{"compound": "Pd14ZnAl", "space_group": "P4/mmm", "method": "r²SCAN", "unscreened intraband plasma energy [eV]": 4.96, "minimum principal-axis bare plasma energy ħω_p,min [eV]": 4.43, "plasmonic figure of merit −ε′/ε″ at 633 nm": 0.70, "solar energy absorption of an opaque layer [%]": 29, "T_vis of a 10 nm film [%]": 24, "width of the hyperbolic region [eV]": 0.00}
{"compound": "RhIr2", "space_group": "P4/mmm", "method": "r²SCAN", "unscreened intraband plasma energy [eV]": 9.42, "minimum principal-axis bare plasma energy ħω_p,min [eV]": 8.87, "plasmonic figure of merit −ε′/ε″ at 633 nm": 0.71, "solar energy absorption of an opaque layer [%]": 19, "T_vis of a 10 nm film [%]": 8, "width of the hyperbolic region [eV]": 0.00}
{"compound": "Ba2Ga4SnGe3", "space_group": "#115", "method": "r²SCAN", "unscreened intraband plasma energy [eV]": 5.51, "minimum principal-axis bare plasma energy ħω_p,min [eV]": 1.58, "lowest volume plasmon energy E_p [eV]": 12.06, "solar energy absorption of an opaque layer [%]": 38, "T_vis of a 10 nm film [%]": 18, "width of the hyperbolic region [eV]": 0.69}
{"compound": "CoPt5", "space_group": "#123", "method": "r²SCAN", "unscreened intraband plasma energy [eV]": 6.91, "minimum principal-axis bare plasma energy ħω_p,min [eV]": 5.39, "plasmonic figure of merit −ε′/ε″ at 633 nm": 0.79, "solar energy absorption of an opaque layer [%]": 24, "T_vis of a 10 nm film [%]": 17, "width of the hyperbolic region [eV]": 0.00}
{"compound": "Sr2NiAuSn4", "space_group": "#38", "method": "r²SCAN", "unscreened intraband plasma energy [eV]": 4.29, "minimum principal-axis bare plasma energy ħω_p,min [eV]": 3.26, "lowest volume plasmon energy E_p [eV]": 12.29, "solar energy absorption of an opaque layer [%]": 46, "T_vis of a 10 nm film [%]": 30, "width of the hyperbolic region [eV]": 0.00}
{"compound": "Ti5Si2P", "space_group": "#140", "method": "r²SCAN", "unscreened intraband plasma energy [eV]": 2.64, "minimum principal-axis bare plasma energy ħω_p,min [eV]": 2.44, "lowest volume plasmon energy E_p [eV]": 18.87, "solar energy absorption of an opaque layer [%]": 46, "T_vis of a 10 nm film [%]": 25, "width of the hyperbolic region [eV]": 0.00}
{"compound": "HfTa4Mo5", "space_group": "#123", "method": "r²SCAN", "unscreened intraband plasma energy [eV]": 6.90, "minimum principal-axis bare plasma energy ħω_p,min [eV]": 5.84, "lowest volume plasmon energy E_p [eV]": 14.77, "plasmonic figure of merit −ε′/ε″ at 633 nm": 0.20, "solar energy absorption of an opaque layer [%]": 33, "T_vis of a 10 nm film [%]": 28}
{"compound": "HfZr4C5", "space_group": "#139", "method": "r²SCAN", "unscreened intraband plasma energy [eV]": 3.18, "lowest volume plasmon energy E_p [eV]": 16.11, "solar energy absorption of an opaque layer [%]": 52, "T_vis of a 10 nm film [%]": 32, "width of the hyperbolic region [eV]": 0.00, "average imaginary part of the interband relative permittivity (800–2500 nm)": 25}
{"compound": "BaCuSb2", "space_group": "#63", "method": "r2SCAN+rVV10", "unscreened intraband plasma energy [eV]": 4.80, "minimum principal-axis bare plasma energy ħω_p,min [eV]": 1.26, "lowest volume plasmon energy E_p [eV]": 11.59, "solar energy absorption of an opaque layer [%]": 47, "T_vis of a 10 nm film [%]": 38, "width of the hyperbolic region [eV]": 0.77}
{"compound": "C36 ThMg2", "method": "r²SCAN", "unscreened intraband plasma energy [eV]": 2.39, "minimum principal-axis bare plasma energy ħω_p,min [eV]": 2.29, "lowest volume plasmon energy E_p [eV]": 11.95, "plasmonic figure of merit −ε′/ε″ at 633 nm": 0.78, "solar energy absorption of an opaque layer [%]": 27, "T_vis of a 10 nm film [%]": 19}
{"compound": "YMgPd5Si2", "space_group": "P4/mmm", "method": "r²SCAN", "unscreened intraband plasma energy [eV]": 3.91, "minimum principal-axis bare plasma energy ħω_p,min [eV]": 2.98, "lowest volume plasmon energy E_p [eV]": 13.30, "plasmonic figure of merit −ε′/ε″ at 633 nm": 0.17, "solar energy absorption of an opaque layer [%]": 41, "T_vis of a 10 nm film [%]": 19}
{"compound": "La3InTe2", "space_group": "#71", "method": "r2SCAN+rVV10", "unscreened intraband plasma energy [eV]": 2.12, "minimum principal-axis bare plasma energy ħω_p,min [eV]": 1.78, "lowest volume plasmon energy E_p [eV]": 10.69, "solar energy absorption of an opaque layer [%]": 58, "T_vis of a 10 nm film [%]": 50, "width of the hyperbolic region [eV]": 0.00}
{"compound": "SmAuAs2", "space_group": "#62", "method": "r²SCAN", "unscreened intraband plasma energy [eV]": 2.36, "minimum principal-axis bare plasma energy ħω_p,min [eV]": 1.07, "lowest volume plasmon energy E_p [eV]": 14.80, "solar energy absorption of an opaque layer [%]": 50, "T_vis of a 10 nm film [%]": 20, "width of the hyperbolic region [eV]": 0.02}
{"compound": "La3Ir8Sn", "space_group": "R3m", "method": "r²SCAN", "unscreened intraband plasma energy [eV]": 2.37, "lowest volume plasmon energy E_p [eV]": 13.15, "plasmonic figure of merit −ε′/ε″ at 633 nm": 0.35, "solar energy absorption of an opaque layer [%]": 35, "T_vis of a 10 nm film [%]": 17, "width of the hyperbolic region [eV]": 0.00}
{"compound": "Sc3P2Se", "space_group": "#139", "method": "r²SCAN", "unscreened intraband plasma energy [eV]": 4.33, "minimum principal-axis bare plasma energy ħω_p,min [eV]": 4.15, "lowest volume plasmon energy E_p [eV]": 1.14, "optical transparency window width ΔE above the plasmon [eV]": 0.00, "solar energy absorption of an opaque layer [%]": 60, "T_vis of a 10 nm film [%]": 44}
{"compound": "SrLaAgZn", "space_group": "#216", "method": "r²SCAN", "unscreened intraband plasma energy [eV]": 4.15, "lowest volume plasmon energy E_p [eV]": 3.47, "optical transparency window width ΔE above the plasmon [eV]": 0.00, "plasmonic figure of merit −ε′/ε″ at 633 nm": 0.17, "solar energy absorption of an opaque layer [%]": 40, "T_vis of a 10 nm film [%]": 36}
{"compound": "La2ThRe2N6", "space_group": "I4/mmm", "method": "r²SCAN", "unscreened intraband plasma energy [eV]": 4.63, "minimum principal-axis bare plasma energy ħω_p,min [eV]": 1.09, "lowest volume plasmon energy E_p [eV]": 14.29, "solar energy absorption of an opaque layer [%]": 54, "T_vis of a 10 nm film [%]": 58, "width of the hyperbolic region [eV]": 0.76}
{"compound": "Ca4Cu3Al", "space_group": "Pmm2", "method": "r²SCAN", "unscreened intraband plasma energy [eV]": 4.00, "minimum principal-axis bare plasma energy ħω_p,min [eV]": 2.98, "lowest volume plasmon energy E_p [eV]": 10.50, "plasmonic figure of merit −ε′/ε″ at 633 nm": 1.1, "solar energy absorption of an opaque layer [%]": 30, "T_vis of a 10 nm film [%]": 45}
{"compound": "ThRh2", "space_group": "#194", "method": "r²SCAN", "unscreened intraband plasma energy [eV]": 2.48, "minimum principal-axis bare plasma energy ħω_p,min [eV]": 1.92, "lowest volume plasmon energy E_p [eV]": 12.99, "solar energy absorption of an opaque layer [%]": 46, "T_vis of a 10 nm film [%]": 16, "width of the hyperbolic region [eV]": 0.00}
{"compound": "FePt2Cu", "space_group": "#47", "method": "r²SCAN", "unscreened intraband plasma energy [eV]": 6.52, "minimum principal-axis bare plasma energy ħω_p,min [eV]": 5.83, "plasmonic figure of merit −ε′/ε″ at 633 nm": 0.11, "solar energy absorption of an opaque layer [%]": 35, "T_vis of a 10 nm film [%]": 15, "width of the hyperbolic region [eV]": 0.00}
{"compound": "Mg2Rh3Ga2", "space_group": "#12", "method": "r²SCAN", "unscreened intraband plasma energy [eV]": 4.86, "minimum principal-axis bare plasma energy ħω_p,min [eV]": 4.06, "lowest volume plasmon energy E_p [eV]": 16.97, "plasmonic figure of merit −ε′/ε″ at 633 nm": 0.14, "solar energy absorption of an opaque layer [%]": 41, "T_vis of a 10 nm film [%]": 28}
{"compound": "Y5Ag4Au", "space_group": "#123", "method": "r²SCAN", "unscreened intraband plasma energy [eV]": 4.93, "minimum principal-axis bare plasma energy ħω_p,min [eV]": 4.66, "lowest volume plasmon energy E_p [eV]": 11.49, "plasmonic figure of merit −ε′/ε″ at 633 nm": 0.64, "solar energy absorption of an opaque layer [%]": 38, "T_vis of a 10 nm film [%]": 55}
{"compound": "Pt2Zn3Ge2", "space_group": "#194", "method": "r²SCAN", "unscreened intraband plasma energy [eV]": 5.52, "minimum principal-axis bare plasma energy ħω_p,min [eV]": 4.02, "lowest volume plasmon energy E_p [eV]": 15.68, "plasmonic figure of merit −ε′/ε″ at 633 nm": 0.26, "solar energy absorption of an opaque layer [%]": 34, "T_vis of a 10 nm film [%]": 22}
{"compound": "ScHfRu", "space_group": "#38", "method": "r²SCAN", "unscreened intraband plasma energy [eV]": 3.80, "minimum principal-axis bare plasma energy ħω_p,min [eV]": 3.14, "lowest volume plasmon energy E_p [eV]": 13.69, "solar energy absorption of an opaque layer [%]": 46, "T_vis of a 10 nm film [%]": 23, "width of the hyperbolic region [eV]": 0.00}